Q: What does r2SCAN meta-GGA give for $\mathrm{Ge_{N}}$ in β-Si$_3$N$_4$ (in its lowest form at each charge) (remark: not checked against measurements)?
A: The lowest principal value of the elastic dipole tensor for q = +3, E$_F$ = E$_{VBM}$ (positive = expansive) is -8.7 eV, the middle eigenvalue of the elastic dipole tensor, charge state +3, E$_F$ at the valence band maximum (positive for lattice expansion) is 8.2 eV and the highest principal component of the elastic dipole tensor, P$_{max}$ (charge state +3, Fermi level at the valence band maximum, positive for expansion of the host) is 18.5 eV.

Task: estimate the r2SCAN meta-GGA result for the $\mathrm{V_{O}}$–$\mathrm{B_{Si}}$ center in HfSiO$_4$ in I4$_1$/amd, tetragonal (in its lowest form at each charge) (remark: not checked against measurements).
Answer: lowest principal value of the elastic dipole tensor for q = +1, E$_F$ = E$_{VBM}$ (positive = expansive) -12.5 eV, middle eigenvalue of the elastic dipole tensor, charge state +1, E$_F$ at the valence band maximum (positive for lattice expansion) -10.7 eV and highest principal component of the elastic dipole tensor, P$_{max}$ (charge state +1, Fermi level at the valence band maximum, positive for expansion of the host) -0.7 eV

Task: estimate the r2SCAN meta-GGA result for $\mathrm{W_{Si}}$ in 3C-SiC (in its lowest form at each charge) (remark: not checked against measurements).
Answer: lowest principal value of the elastic dipole tensor for q = +1, E$_F$ = E$_{VBM}$ (positive = expansive) 8.3 eV, middle eigenvalue of the elastic dipole tensor, charge state +1, E$_F$ at the valence band maximum (positive for lattice expansion) 8.3 eV and highest principal component of the elastic dipole tensor, P$_{max}$ (charge state +1, Fermi level at the valence band maximum, positive for expansion of the host) 11.7 eV

Q: What does r2SCAN meta-GGA give for the $\mathrm{V_{Si}}$–$\mathrm{F_{O}}$ center in sinoite (Si$_2$N$_2$O) (in its lowest form at each charge) (remark: the supercell may bias an open shell's anisotropy; not checked against measurements)?
A: The lowest principal value of the elastic dipole tensor for q = -2, E$_F$ = E$_{VBM}$ (positive = expansive) is 2.7 eV, the middle eigenvalue of the elastic dipole tensor, charge state -2, E$_F$ at the valence band maximum (positive for lattice expansion) is 8.4 eV and the highest principal component of the elastic dipole tensor, P$_{max}$ (charge state -2, Fermi level at the valence band maximum, positive for expansion of the host) is 11.7 eV.